Calculated properties

Crystal  Symmetry  System  Method  Remark  Result
amorphous Si3N4 with 4.3 NH2 and 4.3 NH per nm²  -  gain peak (mostly the symmetric N-H stretch of weakly hydrogen-bonded NH2 bonded to Si) in the infrared difference spectrum (after less before, reacting groups only, field normal to the surface, 20 cm-1 line width) of the step N-H* + HfCl4 → N-HfCl3* + HCl, 1.2 nm² cell  r2SCAN+rVV10  such values missed their lab check in r2SCAN+rVV10; one small patch, and a learned potential made the glass; the product may have lower forms  ω_harm 3446 cm-1
bare (0001)-oriented Ru  -  band of the antisymmetric deformation of CH3 bonded to N (the lower in wavenumber of 2 such; 2 modes per cell) at the reacting site after the step Ti(NMe2)4 → Ti(NMe2)3* + NMe2*, 1.0 nm² cell  rev-vdW-DF2  such values missed their lab check in r2SCAN+rVV10; the product may have lower forms  intensity-weighted band centre (harmonic) 1336 cm-1
wurtzite GaN  P63mc  Si on Ga's site next to a vacancy of Ga, charge 0, C1 symmetry, local vibrational mode: the 6th highest of 7, in a phonon gap  r2SCAN  its lab check passed, but had no case like this; the ground state's spin is unsure  harmonic vibrational wavenumber 412 cm-1; harmonic LVM frequency ω with ³⁰Si instead of ²⁸Si as the defect Si atom 406 cm-1
α-cristobalite SiO2(101) surface with 4.9 single silanol groups per nm²  -  band of the antisymmetric C-H stretch of CH3 bonded to Hf (2 modes per cell) at the reacting site after the step O-H* + Hf(MeCp)2Me(OMe) → O-Hf(MeCp)Me(OMe)* + MeCpH, 1.6 nm² cell  rev-vdW-DF2  such values missed their lab check in r2SCAN+rVV10; the product may have lower forms  intensity-weighted band centre (harmonic) 2985 cm-1